First-principles data

Formula; System; Method; Remark; Result
clean Ru(0001) surface; "reaction Ru(EtCp)(NC4H4) → Ru(EtCp)* + NC4H4* (Ru(EtCp)(NC4H4) = (ethylcyclopentadienyl)(pyrrolyl)ruthenium) at a full inhibitor layer of acetylacetone (enol) (bound by Hacac → C5H7O2* + ½ H2; 2.5 per nm²), less one molecule per cell,, lateral cell area 1.57 nm², under 10 Pa of gas"; transition-state theory on optB88-vdW//r2SCAN+rVV10; "not checked against measurements; the inhibitors move aside, over an unknown barrier; the product can fall back, so it assumes a further step that takes 1 s; with estimated vibrations"; "log10 of the net rate per site in s⁻¹, ignoring competing reactions (150 °C) 3.8; log10 of the net rate per site in s⁻¹, ignoring competing reactions (250 °C) 2.7; log10 of the net rate per site in s⁻¹, ignoring competing reactions (350 °C) 0.2"
amorphous SiO2 surface with an OH density of 4.1 nm⁻²; "reaction [C4H10O3P]* + Ru(PhEt)(Et-chd) → [C4H10O3P]Ru(PhEt)* + Et-chd (Ru(PhEt)(Et-chd) = (1-ethyl-1,4-cyclohexadiene)(ethylbenzene)ruthenium) at a full inhibitor layer of butylphosphonic acid (bound by BuPO3H2 + OH* → PC4H10O3* + H2O; 3.4 per nm²), less one molecule per cell,, lateral cell area 1.45 nm², under 10 Pa of gas"; transition-state theory on HSE06-D3(BJ)//r2SCAN+rVV10; "not checked against measurements; a spectator ligand has slipped on or left its metal; from a constrained structure, not a true saddle; one patch of a glass that a learned potential made; the constraint may raise the top; the products lie above the transition state; the separated products may be too high; the slab has a lower form; with estimated vibrations"; "log10 of the net rate per site in s⁻¹, ignoring competing reactions (150 °C) -22.0; log10 of the net rate per site in s⁻¹, ignoring competing reactions (250 °C) -18.2; log10 of the net rate per site in s⁻¹, ignoring competing reactions (350 °C) -15.6"
amorphous Si3N4 with 4.3 NH2 and 4.3 NH per 100 Å² of surface; "reaction C7H5O2* + H* → C6H6 + CO2* at a full inhibitor layer of benzoic acid (bound by PhCOOH + NH2* → C7H5O2* + NH3; 4.3 per nm²), 1.16 nm² of surface per supercell"; transition-state theory on rev-vdW-DF2//r2SCAN+rVV10; "r2SCAN+rVV10 missed its lab check on layers' densities and losses; its edge-sharing tetrahedra may be unusually reactive; one patch of a glass that a learned potential made; the loss may only thin the layer; the slab has a lower form; with estimated vibrations"; "log10 of the net rate per site in s⁻¹, ignoring competing reactions (150 °C) -29.5; log10 of the net rate per site in s⁻¹, ignoring competing reactions (250 °C) -21.2; log10 of the net rate per site in s⁻¹, ignoring competing reactions (350 °C) -15.6; log10 of the net rate per site in s⁻¹, ignoring competing reactions (450 °C) -11.5"
clean W(110) surface; "reaction Ru(tmm)(CO)3 → Ru(tmm)(CO)3* (between the inhibitors; Ru(tmm)(CO)3 = tricarbonyl(trimethylenemethane)ruthenium) at a full inhibitor layer of ethanol (bound by EtOH → C2H5O* + ½ H2; 6.7 per nm²), less one molecule per cell,, lateral cell area 1.48 nm², under 10 Pa of gas"; transition-state theory on rev-vdW-DF2//r2SCAN+rVV10; "not checked against measurements; a structure isn't fully relaxed; from a constrained structure, not a true saddle; the inhibitors move aside, over an unknown barrier; the reference layer relaxed to a lower form; the top may be a constrained point on the way into the layer; with estimated vibrations"; "log10 of the net rate per site in s⁻¹, ignoring competing reactions (150 °C) -17.0; log10 of the net rate per site in s⁻¹, ignoring competing reactions (250 °C) -14.3; log10 of the net rate per site in s⁻¹, ignoring competing reactions (350 °C) -12.4"
bare TiN(100) slab; "reaction Ru(EtCp)(dmpd) → Ru(dmpd)* + EtCp* (Ru(EtCp)(dmpd) = (2,4-dimethylpentadienyl)(ethylcyclopentadienyl)ruthenium) at a full inhibitor layer of butylphosphonic acid (bound by BuPO3H2 → PC4H10O3* + ½ H2; 5.6 per nm²), lateral cell area 1.78 nm², under 10 Pa of gas"; transition-state theory on r2SCAN+rVV10; "not checked against measurements; a surface atom is drawn up, over an unknown barrier; from a constrained structure, not a true saddle; its electronic state is in doubt; the final products' energy is unknown; with estimated vibrations"; "log10 of the net rate per site in s⁻¹, ignoring competing reactions (150 °C) -129.0; log10 of the net rate per site in s⁻¹, ignoring competing reactions (250 °C) -104.6; log10 of the net rate per site in s⁻¹, ignoring competing reactions (350 °C) -88.0"
clean (001) surface of C54-type TiSi2; "reaction [C5H4N]* + Hf(NMe2)4 → NMe2* + [C5H4N]Hf(NMe2)3* (Hf(NMe2)4 = tetrakis(dimethylamido)hafnium) at a full inhibitor layer of pyridine (bound by pyridine → C5H4N* + H*; 3.8 per nm²), lateral cell area 1.57 nm², under 10 Pa of gas"; transition-state theory on rev-vdW-DF2//r2SCAN+rVV10; "not checked against measurements; from a constrained structure, not a true saddle; the final products' energy is unknown; the slab has a lower form; with estimated vibrations"; "log10 of the net rate per site in s⁻¹, ignoring competing reactions (150 °C) -42.9; log10 of the net rate per site in s⁻¹, ignoring competing reactions (250 °C) -36.1; log10 of the net rate per site in s⁻¹, ignoring competing reactions (350 °C) -31.4"
m-ZrO2(-111) hydroxylated with 4.5 bridging OH nm⁻²; reaction O-H* + MoCp2H2 → O-MoH2(C5H5)* + CpH (MoCp2H2 = bis(cyclopentadienyl)dihydridomolybdenum), lateral cell area 1.33 nm², under 10 Pa of gas; transition-state theory on ωB97M-V//r2SCAN+rVV10; "r2SCAN+rVV10 missed its lab check on sticking probabilities; includes a rearrangement of the surface; its electronic state is in doubt"; "log10 of the net rate per site in s⁻¹, ignoring competing reactions (150 °C) -11.7; log10 of the net rate per site in s⁻¹, ignoring competing reactions (250 °C) -9.6; log10 of the net rate per site in s⁻¹, ignoring competing reactions (350 °C) -8.2; log10 of the net rate per site in s⁻¹, ignoring competing reactions (450 °C) -7.1"
H/4H-SiC(0001) (one H on every first-layer Si); reaction Si-H* + SiMe3(NMe2) → Si-NMe2* + SiHMe3 (SiMe3(NMe2) = (dimethylamino)trimethylsilane), lateral cell area 0.98 nm², under 10 Pa of gas; transition-state theory on r2SCAN+rVV10; "this method missed its lab check on sticking probabilities; on the hexagonally stacked one of this polytype's two terraces; with estimated vibrations"; "log10 of the net rate per site in s⁻¹, ignoring competing reactions (150 °C) -40.0; log10 of the net rate per site in s⁻¹, ignoring competing reactions (250 °C) -32.9; log10 of the net rate per site in s⁻¹, ignoring competing reactions (350 °C) -28.0; log10 of the net rate per site in s⁻¹, ignoring competing reactions (450 °C) -24.4"
amorphous Al2O3 surface with an OH density of 7.2 nm⁻²; "reaction [C6H5O]* + MoO2Cl2 → Cl* + [C6H5O]MoO2Cl at a full inhibitor layer of phenol (bound by phenol + OH* → C6H5O* + H2O; 3.6 per nm²), less one molecule per cell,, lateral cell area 1.11 nm², under 10 Pa of gas"; transition-state theory on r2SCAN+rVV10; "not checked against measurements; from a constrained structure, not a true saddle; one patch of a glass that a learned potential made; the slab has a lower form; the top may be a constrained point on the way into the layer; with estimated vibrations"; "log10 of the net rate per site in s⁻¹, ignoring competing reactions (250 °C) -0.9; log10 of the net rate per site in s⁻¹, ignoring competing reactions (400 °C) -0.8; log10 of the net rate per site in s⁻¹, ignoring competing reactions (550 °C) -0.8"
Cl-passivated Si(100)-2×1 with each dimer atom bonded to one Cl; reaction Cl* + SiH3Me → H* + SiH2MeCl (SiH3Me = methylsilane), lateral cell area 1.18 nm², under 10 Pa of gas; transition-state theory on optB88-vdW//r2SCAN+rVV10; r2SCAN+rVV10 missed its lab check on sticking probabilities; "log10 of the net rate per site in s⁻¹, ignoring competing reactions (150 °C) -14.1; log10 of the net rate per site in s⁻¹, ignoring competing reactions (250 °C) -11.3; log10 of the net rate per site in s⁻¹, ignoring competing reactions (350 °C) -9.3; log10 of the net rate per site in s⁻¹, ignoring competing reactions (450 °C) -7.9"
bare Mo(110); "reaction Ru(EtCp)2 → C14H17Ru* + H* (by C-H scission; Ru(EtCp)2 = bis(ethylcyclopentadienyl)ruthenium) at a full inhibitor layer of bis(dimethylamino)dimethylsilane (bound by SiMe2(NMe2)2 → SiC6H17N2* + ½ H2; 2.0 per nm²), less one molecule per cell,, 1.54 nm² cell, gas at 10 Pa"; transition-state theory on r2SCAN+rVV10; "not checked against measurements; an unconfirmed saddle; assumes that the H is carried off; the inhibitors move aside, over an unknown barrier; with estimated vibrations"; "log10 of the net rate per site in s⁻¹, ignoring competing reactions (150 °C) 4.2; log10 of the net rate per site in s⁻¹, ignoring competing reactions (250 °C) 4.1; log10 of the net rate per site in s⁻¹, ignoring competing reactions (350 °C) 4.1"
clean Co(0001) surface; reaction H2 → H* + H*, lateral cell area 0.84 nm², under 10 Pa of gas; transition-state theory on optB88-vdW//r2SCAN+rVV10; "r2SCAN+rVV10 missed its lab check on barriers; assumes that the H is carried off"; "log10 of the net rate per site in s⁻¹, ignoring competing reactions (150 °C) 5.1; log10 of the net rate per site in s⁻¹, ignoring competing reactions (250 °C) 5.0; log10 of the net rate per site in s⁻¹, ignoring competing reactions (350 °C) 4.9; log10 of the net rate per site in s⁻¹, ignoring competing reactions (450 °C) 4.8"
clean Pt(111) surface; "reaction MoO2Cl2 → MoO2Cl* + Cl* at a full inhibitor layer of trimethoxy(propyl)silane (bound by Si(nPr)(OMe)3 → SiC6H15O3* + ½ H2; 1.8 per nm²), less one molecule per cell,, lateral cell area 1.67 nm², under 10 Pa of gas"; transition-state theory on optB88-vdW//r2SCAN+rVV10; "not checked against measurements; an unconfirmed saddle; the product can fall back, so it assumes a further step that takes 1 s; with estimated vibrations"; "log10 of the net rate per site in s⁻¹, ignoring competing reactions (250 °C) 3.6; log10 of the net rate per site in s⁻¹, ignoring competing reactions (400 °C) 0.9; log10 of the net rate per site in s⁻¹, ignoring competing reactions (550 °C) -1.6"
a-Si2N2O with mixed termination (1.7 NH2 + 3.4 OH + 3.4 NH per nm²); "reaction O-H* + MoO2Cl2 → O-MoO2Cl* + HCl at a full inhibitor layer of (dimethylamino)trimethylsilane (bound by SiMe3(NMe2) + H* → SiC3H9* + C2H7N; 2.5 per nm²), lateral cell area 1.18 nm², under 10 Pa of gas"; transition-state theory on HSE06-D3(BJ)//r2SCAN+rVV10; "not checked against measurements; its edge-sharing tetrahedra may be unusually reactive; one patch of a glass that a learned potential made; the slab has a lower form; with estimated vibrations"; "log10 of the net rate per site in s⁻¹, ignoring competing reactions (250 °C) -9.2; log10 of the net rate per site in s⁻¹, ignoring competing reactions (400 °C) -7.5; log10 of the net rate per site in s⁻¹, ignoring competing reactions (550 °C) -6.3"
amorphous HfO2 surface with an OH density of 6.7 nm⁻²; "reaction O-H* + MoO2Cl2 → O-MoO2Cl* + HCl at a full inhibitor layer of (dimethylamino)trimethylsilane (bound by SiMe3(NMe2) + H* → SiC3H9* + C2H7N; 2.5 per nm²), lateral cell area 1.19 nm², under 10 Pa of gas"; transition-state theory on r2SCAN+rVV10; "not checked against measurements; an unconfirmed saddle; one patch of a glass that a learned potential made; with estimated vibrations"; "log10 of the net rate per site in s⁻¹, ignoring competing reactions (250 °C) 2.2; log10 of the net rate per site in s⁻¹, ignoring competing reactions (400 °C) 1.5; log10 of the net rate per site in s⁻¹, ignoring competing reactions (550 °C) 1.2"
amorphous TiO2 surface with 4.1 OH groups per nm² after Ru(tmm)(CO)3 reacts with O-H* to form O-Ru(CO)3(tmm·H)*; reaction Ru(CO)3(tmm·H)* + H2 → Ru(CO)2(tmm·H)(H2)* + CO, lateral cell area 1.46 nm², under 10 Pa of gas; transition-state theory on ωB97M-V//r2SCAN+rVV10; "not checked against measurements; a lower path may exist; one patch of a glass that a learned potential made; with estimated vibrations"; "log10 of the net rate per site in s⁻¹, ignoring competing reactions (150 °C) -14.3; log10 of the net rate per site in s⁻¹, ignoring competing reactions (250 °C) -10.9; log10 of the net rate per site in s⁻¹, ignoring competing reactions (350 °C) -8.6; log10 of the net rate per site in s⁻¹, ignoring competing reactions (450 °C) -7.0"
clean Cu(111) surface; "reaction HfCl4 → HfCl3* + Cl* at a full inhibitor layer of ethanol (bound by EtOH → C2H5O* + ½ H2; 4.7 per nm²), lateral cell area 1.48 nm², under 10 Pa of gas"; transition-state theory on r2SCAN+rVV10; "not checked against measurements; from a constrained structure, not a true saddle; includes a rearrangement of the surface; the inhibitors move aside, over an unknown barrier; the top may be a constrained point on the way into the layer; with estimated vibrations"; "log10 of the net rate per site in s⁻¹, ignoring competing reactions (150 °C) 0.8; log10 of the net rate per site in s⁻¹, ignoring competing reactions (250 °C) 0.9; log10 of the net rate per site in s⁻¹, ignoring competing reactions (350 °C) 1.0"
Cu2O(100) with 5.6 bridging OH per nm² (a model of copper's native oxide); "reaction C4H9S* → C4H8 + SH* at a full inhibitor layer of butanethiol (bound by BuSH + OH* → C4H9S* + H2O; 5.6 per nm²), 1.43 nm² cell"; transition-state theory on optB88-vdW//r2SCAN+rVV10; r2SCAN+rVV10 missed its lab check on layers' densities and losses; "log10 of the net rate per site in s⁻¹, ignoring competing reactions (150 °C) -15.3; log10 of the net rate per site in s⁻¹, ignoring competing reactions (250 °C) -9.9; log10 of the net rate per site in s⁻¹, ignoring competing reactions (350 °C) -6.2; log10 of the net rate per site in s⁻¹, ignoring competing reactions (450 °C) -3.5"